Computed values

Q: What does r2SCAN+rVV10 give for the reaction GeH4(g) → GeH3* + H* (dissociative adsorption; GeH3 goes to the N atom and H to the Al atom) at two bonded surface atoms (bare Al and bare N) on pristine AlN(11-20) (periodic cell with a 1.07 nm² cross section)?
A: The TS bond length of the new Ge-N bond is 2.21 angstrom, the TS bond length of the new H-Al bond is 1.93 angstrom and the saddle-point distance R(Ge···H) of the bond broken in the reaction is 1.66 angstrom.